Task: estimate the PBEsol result for HfZrC2 [R-3m] (+2.4% biaxial strain in the (11-20) plane, other dimensions held).
Answer: calculated energy gap 0.00 eV

Task: estimate the PBEsol result for AgTaO3 [R-3c] (+1.5% uniaxial strain along [0001], other dimensions held).
Answer: calculated energy gap 1.70 eV

Q: What does GLLB-SC give for TiSiC2 [#156] (P3m1 chemical order, 25% hetero-pairs)?
A: The calculated energy gap is 1.87 eV.

Task: estimate the HSE06 result for AgGaAsCl [#24].
Answer: calculated energy gap 1.29 eV

Task: estimate the LDA result for TiS2 [#137] (under 8 GPa).
Answer: calculated energy gap 0.00 eV
In experiments on TiS2 (C6 (CdI2 type), P-3m1) at ambient pressure, the optical gap is 0.7 eV (298 K, near-stoichiometric, slightly Ti-rich).

Task: estimate the HSE06@PBE result for MgSn5O6 [#99].
Answer: calculated energy gap 0.91 eV

Q: What does WC give for cubic perovskite SrNbO3 (uniaxial strain ε = -1% along [110])?
A: The calculated energy gap is 0.00 eV.

Q: What does r²SCAN give for σ-Ta2Al [P42/mnm] (at 10 GPa)?
A: The calculated energy gap is 0.00 eV.
Experiment gives Ta2Al (P42/mnm) at ambient pressure a band gap of 0 eV (metallic, no gap).